Calculated properties

According to DFT (r2SCAN), TiHf2Ga intermetallic (space group P4/mmm) has a density of 10.60 g/cm³, a mean distance to the nearest neighbour of 2.960 Å, a lattice constant a of 4.244 Å, a lattice constant c of 4.126 Å and a mean distance from the Hf site to its 12 nearest neighbours of 2.973 Å.

At the DFT (r2SCAN) level, ZnScTlSSe3 (space group P1) shows a density of 5.060 g/cm³, a mean distance to the nearest neighbour of 2.447 Å, a lattice constant a of 5.703 Å, a lattice constant b of 5.789 Å, a lattice constant c of 7.062 Å and a mean distance from the Tl site to its 4 nearest neighbours of 2.647 Å.

According to DFT (r2SCAN), In2Ga3Al2Sb7 (indium gallium aluminum antimonide) (space group R3m) has a density of 5.179 g/cm³, a mean distance to the nearest neighbour of 2.691 Å, a lattice constant a of 4.431 Å, a lattice constant c of 76.09 Å and a mean distance from the Sb site to its 4 nearest neighbours of 2.716 Å.

According to DFT (r2SCAN), YZrZn4 (space group F-43m) has a density of 6.955 g/cm³, a mean distance to the nearest neighbour of 2.790 Å, a lattice constant a of 7.499 Å and a mean distance from the Zn site to its 6 nearest neighbours of 2.651 Å.

At the DFT-PBEsol level, Cu2PtNi intermetallic (space group Pmmm) shows a density of 13.03 g/cm³, a mean distance to the nearest neighbour of 2.496 Å, a lattice constant a of 2.645 Å, a lattice constant b of 3.545 Å, a lattice constant c of 5.176 Å and a mean distance from the Cu site to its 12 nearest neighbours of 2.581 Å.

At the hybrid DFT (HSE06) level, Li2CdSnTe3Se (space group Cm) shows a density of 4.726 g/cm³, a mean distance to the nearest neighbour of 2.636 Å, a lattice constant a of 8.782 Å, a lattice constant b of 8.945 Å, a lattice constant c of 7.661 Å and a β of the conventional cell of 124.4 °.

According to DFT (r2SCAN), Y6Sb3Te2Se (space group C2/m) has a density of 5.945 g/cm³, a mean distance to the nearest neighbour of 2.999 Å, a lattice constant a of 13.68 Å, a lattice constant b of 6.118 Å, a lattice constant c of 8.663 Å and a β of the conventional cell of 108.3 °.

At the DFT (r2SCAN) level, LaPt2Al2 intermetallic (space group P4/mmm) shows a density of 9.793 g/cm³, a mean distance to the nearest neighbour of 2.695 Å, a lattice constant a of 4.211 Å, a lattice constant c of 5.575 Å and a mean distance from the Al site to its 4 nearest neighbours of 2.551 Å.